DFT results

LiSr2Mg (space group Pm-3m); DFT-r2SCAN; E_f: 0.0 eV atom⁻¹